Within LAK on r²SCAN geometries, a Ga atom (bonded to 4 O at 1.83 to 1.91 Å) (the lower in coupling of 2 such) in low-density a-InGaZnO4 (ρ = 5.24 g/cm³) (defect-free quenched configuration #7) (remark: such values missed their lab check; a learned potential made the glass) is found to have a quadrupole coupling C_Q of ⁷¹Ga of -15.5 MHz.